Calculated properties

crystal & case & theory & remark & nuclear quadrupole coupling constant C_Q of ¹⁷O [MHz] \\
\hline
low-density amorphous InGaZnO4 (4.75 g/cm³) & O atom (bonded to 2 In and 1 Zn; 3.00 Å from the defect) at interstitial H (charge -1; as H on metal; nearest metals Zn at 1.7 Å, In at 1.8 Å, Zn at 2.9 Å, In at 3.2 Å and Ga at 3.3 Å) & LAK on r²SCAN geometries & such values missed their lab check; a learned potential made the glass; usually not the lowest form at this charge & -3.53 \\